First-principles data

With GGA-PBEsol, we obtain for a neutral Co vacancy (8-fold site) in TaCo6Al5 (Cmmm) (36-atom cell) a density of states within about 0.4 eV of the Fermi level of 0.567 states/eV per atom, a spin polarisation near the Fermi level of 11.50 %, a net spin moment of the cell of 3.329 μB and a largest spin moment on one atom of 0.408 μB.

With r2SCAN meta-GGA, we obtain for AlZr3N (Cmcm, orthorhombic) a density of states within about 0.4 eV of the Fermi level of 0.547 states/eV per atom.

Calculations on a C(i)⁰ center in Ga3Se4 (P-43m, cubic) (28 atoms per supercell) with TM yield a density of states within about 0.4 eV of the Fermi level of 0.269 states/eV per atom.

With r²SCAN+rVV10+SOC, we obtain for K substituting for La in LaIr3Pt2 (P6/mmm) (1 in 6) a density of states within about 0.4 eV of the Fermi level of 0.847 states/eV per atom.

Calculations on an Y(Ta)⁰ center in Ta2Y2C3 (P-1, triclinic) (35 atoms per supercell) with HSE03 yield a density of states within about 0.4 eV of the Fermi level of 0.333 states/eV per atom.

Calculations on LaMg2As2 (P-3m1, trigonal) with DFT-LDA yield a density of states within about 0.4 eV of the Fermi level of 0.389 states/eV per atom.

With rev-vdW-DF2, we obtain for a Zn(In) center in InTi2Hf (P4/mmm, tetragonal) (1/8 substitution) a density of states within about 0.4 eV of the Fermi level of 1.181 states/eV per atom.

Calculations on a S(Se) center in Pd5Se2 (P-1, triclinic) (1/8 substitution) with GGA-PBEsol yield a density of states within about 0.4 eV of the Fermi level of 0.638 states/eV per atom.

Calculations on a Ni(Co)⁰ center (next to 4 B, 3 Co, 5 Fe and 3 Ni) in NiCo4Fe3B4 (Cmm2, orthorhombic) (36 atoms per supercell) with r²SCAN+rVV10 yield a density of states within about 0.4 eV of the Fermi level of 0.547 states/eV per atom, a spin polarisation near the Fermi level of -53.22 %, a net spin moment of the cell of 37.2 μB and a largest spin moment on one atom of 2.577 μB.

With GGA-PBEsol, we obtain for Al2Ni8NbTa (P-4m2, tetragonal) a density of states within about 0.4 eV of the Fermi level of 0.852 states/eV per atom and an energy of mixing from NbNi4Al and TaNi4Al in the F-43m structure of -0.291 meV/atom.

With r2SCAN meta-GGA, we obtain for a Ru(Fe) center (site 1 of 2) in Fe3LaSr2O9 (P-3m1, trigonal) (1/9 substitution) a density of states within about 0.4 eV of the Fermi level of 0.209 states/eV per atom, a spin polarisation near the Fermi level of -14.90 %, a net spin moment of the cell of 35.55 μB and a largest spin moment on one atom of 3.472 μB.

Calculations on a Zr(Hf) center in Fe4HfMg (F-43m, cubic) (1/4 substitution) with r2SCAN meta-GGA yield a density of states within about 0.4 eV of the Fermi level of 0.779 states/eV per atom, a spin polarisation near the Fermi level of -49.22 %, a net spin moment of the cell of 32.8 μB and a largest spin moment on one atom of 2.450 μB.

With GGA-PBEsol, we obtain for Bi substituting for As (site 4 of 4) in Zr7As4 (P-1) (1 in 16) a density of states within about 0.4 eV of the Fermi level of 0.701 states/eV per atom.

With GGA-PBEsol, we obtain for an Ag(Tl) center (site 2 of 2) in TlAuSb (Pna2_1, orthorhombic) (1/8 substitution) a density of states within about 0.4 eV of the Fermi level of 0.335 states/eV per atom.

With r2SCAN meta-GGA, we obtain for a S(Cu) center (2-fold site) in Cu4O3 (I4_1/amd, tetragonal) (1/16 substitution) a density of states within about 0.4 eV of the Fermi level of 0.298 states/eV per atom, a spin polarisation near the Fermi level of 22.04 %, a net spin moment of the cell of 7 μB and a largest spin moment on one atom of 0.625 μB.

Calculations on As substituting for Si (site 3 of 5) in VCoNi3Si7 (Amm2) (1 in 14) with GGA-PBEsol yield a density of states within about 0.4 eV of the Fermi level of 0.460 states/eV per atom.